Na2AgCl3 (space group Immm); r²SCAN (remark: doubtful); harmonic average of the effective mass of holes over crystal directions 1.476 m0
ZnBeS2 (space group I-42d, #122); GLLB-SC; harmonic average of the effective mass of holes over crystal directions 0.487 m0
Zn3Mg3SSe2Te3 (space group Pm, #6); LDA (remark: doubtful); harmonic average of the effective mass of holes over crystal directions 0.357 m0
In2Sb2S3Se3 (space group R3m, #160); r2SCAN+D3(BJ); harmonic average of the effective mass of holes over crystal directions 0.848 m0
AuBa2P (space group Fm-3m, #225); LDA; harmonic average of the effective mass of holes over crystal directions 0.243 m0
CdSr2I6 (space group C2/m, #12); rVV10; harmonic average of the effective mass of holes over crystal directions 0.602 m0; G_VRH 6.13 GPa; E_Hill 16.23 GPa; ν_VRH 0.324
GaAlBAs3 (space group P3m1); r²SCAN; harmonic average of the effective mass of holes over crystal directions 0.171 m0
LaRb3Cl6 (space group R-3, #148); HISS (remark: doubtful); harmonic average of the effective mass of holes over crystal directions 4.695 m0